Calculated properties

silicon containing 10^17.3 Be atoms/cm³ and 10^16 P atoms/cm³, heat-treated at 600 °C following growth in a 10^−4 bar hydrogen ambient at 1100 °C | r²SCAN (remark: in holes, at the solubility limit) | base-10 logarithm of the doping limit per cm³ 16.86